Computed values

Crystal; Symmetry; Case; Functional; Remark; Result
MgIrCl6; C2; -; r2SCAN+rVV10; -; "electric field gradient V_zz at Ir 5.45 ×10²¹ V/m²; (V_xx − V_yy)/V_zz at the Ir site 0.29"
amorphous Ta2O5; -; Bi on Ta's site, mean over sites; HSE06 hybrid DFT; "this method missed its lab check; a learned potential made the glass"; vertical transition level (-1 → 0) relative to the valence band maximum 0.45 eV
rhombohedral antimony telluride; -; -; r2SCAN+SOC; The undoped crystal's own electrons and holes change the coefficient by 10 μV/K or more up to 10¹⁸ per cm³ at 300 K, up to 10¹⁹ at 600 K and up to 10²⁰ at 900 K, and the second set's often at heavier doping and lower temperature too. Those values hang on the gap, and on giving electrons and holes the same relaxation time. r2SCAN usually makes a gap too narrow. HSE06 gives these bands a gap of 0.04 eV; intrinsic thermopower at room temperature 27 μV/K
Np(BH4)4; P42/nmc; -; r2SCAN+rVV10; has imaginary modes; "maximum imaginary frequency in the phonon spectrum (given as negative) -52 cm^-1; upper limit of the phonon spectrum 2656 cm^-1"
In2SnO5; Cmcm; Sn vacancy, in the growth that favours it most; r2SCAN with HSE06 band edges; -; "formation energy E_f of the defect with charge +4 for a Fermi level at the top of the valence band 3.52 eV; formation energy E_f of the defect with charge +2 for a Fermi level at the top of the valence band 4.31 eV"
VNi9Ga2; P4/mmm; -; r2SCAN meta-GGA; -; "magnon bandwidth W 311 meV; quadratic spin-wave dispersion coefficient 386 meV Å²; micromagnetic exchange constant 1.0 pJ/m"
Fe2Ni9Ga; P4/mmm; -; r2SCAN+SOC; -; "MCA constant -0.14 MJ/m³; magnetic anisotropy ΔE -0.012 meV per magnetic atom"
MgS (magnesium sulfide); R3m; hole carriers; HSE06+SOC; -; (PF/τ)_max (300 K, abs(S) ≥ 100 μV/K) 7.8 ×10¹⁰ W/(m K² s)
Ba4Pt3Ge; Pmm2; -; r2SCAN meta-GGA; -; (V_xx − V_yy)/V_zz at the Ge site 0.73
α-PbO2-type SnO2; Pbcn; Cl on O's site, in the growth that favours it most; r2SCAN with HSE06 band edges; further charges may be stable; midgap formation energy 0.89 eV
Mg5AuIn2; Pbam; 197Au Mössbauer spectrum; r2SCAN meta-GGA; -; "QS(Au) 0.92 mm/s; electric field gradient V_zz at Au 8.28 ×10²¹ V/m²; (V_xx − V_yy)/V_zz at the Au site 0.56"
VCrC2; R-3m; -; r2SCAN+SOC; -; "MCA constant 0.078 MJ/m³; magnetic anisotropy ΔE 0.017 meV per magnetic atom"
Rb2TlNp2O7; C2; -; r2SCAN meta-GGA; -; "minimum neptunium–oxygen bond distance d_min 1.91 Å; minimum rubidium–oxygen bond distance d_min 2.86 Å; minimum thallium–oxygen bond distance d_min 3.04 Å"
CuZn2AlTe4; I-42m; -; r2SCAN+rVV10 and r2SCAN; -; hole-polaron mass m_pol 0.54 m_0
beta-silver metavanadate; Cm; point defect Cl_O, site 2a at 0.43 0 0.85; r2SCAN with HSE06 band edges; further charges may be stable; classical barrier height E_b for nonradiative h⁺ capture at q = 0 0.55 eV
NbN–Si(111) interface; -; -; r2SCAN meta-GGA; -; interface energy per unit area 0.88 J m-2
CsAuSiS3; C2/m; -; r2SCAN+rVV10; -; "electric field gradient V_zz at Au -57.9 ×10²¹ V/m²; (V_xx − V_yy)/V_zz at the Au site 0.01"
CeAc2CuS5; Cmc21; -; r2SCAN meta-GGA; -; "mean atoms-in-molecules (AIM) basin volume for Ce 20.0 Å³; mean atoms-in-molecules (AIM) basin volume for Cu 13.6 Å³; mean atoms-in-molecules (AIM) basin volume for Ac 23.9 Å³; mean atoms-in-molecules (AIM) basin volume for S 27.6 Å³"
Sc5Mg2Pd2Au; P4/mbm; -; r2SCAN meta-GGA; -; "electric field gradient V_zz at Au 13.0 ×10²¹ V/m²; (V_xx − V_yy)/V_zz at the Au site 0.00; unsigned quadrupole coupling constant (QCC) of Au 172 MHz; maximum gold nuclear quadrupole resonance (NQR) frequency 86.1 MHz"
PtAu(SO4)2; C2/m; 197Au Mössbauer spectroscopy; r2SCAN meta-GGA; -; "QS(Au) -2.56 mm/s; electric field gradient V_zz at Au -23.9 ×10²¹ V/m²; (V_xx − V_yy)/V_zz at the Au site 0.19"
Y2Zr8O19; P-4m2; hole carriers; r2SCAN+SOC; The holes are so heavy that they may hop rather than move in bands, which the calculation assumes; "peak relaxation-time-normalized power factor at room temperature 3.6 ×10¹⁰ W/(m K² s); peak relaxation-time-normalized power factor at 600 K 9.3 ×10¹⁰ W/(m K² s); peak relaxation-time-normalized power factor at 900 K 16 ×10¹⁰ W/(m K² s)"
MnFe2GaN; C2/m; -; r2SCAN+SOC; -; "MCA constant 0.21 MJ/m³; magnetic anisotropy ΔE 0.025 meV per magnetic atom"
Ag2CuSbS4; I-42m; -; HSE06+SOC; -; "intrinsic a-axis conductivity per unit relaxation time (σ_a/τ) at T = 600 K 0.0062 ×10¹⁸ per Ω m s; intrinsic a-axis conductivity per unit relaxation time (σ_a/τ) at T = 900 K 0.11 ×10¹⁸ per Ω m s; intrinsic σ/τ along c at 600 K 0.0046 ×10¹⁸ per Ω m s; intrinsic σ/τ along c at 900 K 0.079 ×10¹⁸ per Ω m s"
Hf10AuSn7; P-31m; -; r2SCAN meta-GGA; -; "electric field gradient V_zz at Au -6.35 ×10²¹ V/m²; (V_xx − V_yy)/V_zz at the Au site 0.00; unsigned quadrupole coupling constant (QCC) of Au 83.9 MHz; maximum gold nuclear quadrupole resonance (NQR) frequency 42.0 MHz"
Pbca HfO2(001) on I-43d Bi4Si3O12(100); -; -; r2SCAN+rVV10 with HSE06 band edges; this method missed its lab check; electron barrier from the substrate into the film 0.33 eV
Ba2OS; Pmn21; -; r2SCAN+rVV10 and r2SCAN; -; hole-polaron mass m_pol 2.7 m_0
P-62m TaN(10-10) on Pmmn Cu3Al(100); -; -; r2SCAN+rVV10; -; "work per unit area to separate the interface into two free surfaces 3.17 J m-2; shortest film–substrate distance 2.00 Å; V_CPD -0.50 eV"
CoIr2Ge4; C2/m; -; r2SCAN meta-GGA; -; "electric field gradient V_zz at Ir 18.1 ×10²¹ V/m²; (V_xx − V_yy)/V_zz at the Ir site 0.32"
Ti2PtCu; I4/mmm; -; r2SCAN meta-GGA; -; "electric field gradient V_zz at Pt -20.4 ×10²¹ V/m²; (V_xx − V_yy)/V_zz at the Pt site 0.00"
SrCa2Pd7Pt2; R-3m; -; r2SCAN meta-GGA; -; "electric field gradient V_zz at Pt -7.10 ×10²¹ V/m²; (V_xx − V_yy)/V_zz at the Pt site 0.00"
bcc Nb(110) on orthorhombic CsPbBr3(010); -; -; r2SCAN+rVV10 with HSE06 band edges; this method failed a lab check: a barrier's change between two metals on one substrate; Schottky barrier height for electrons 0.65 eV
C14H16N2O3S; Pc; -; r2SCAN+rVV10 shifted to the HSE06 gap; -; Abbe's number 7.3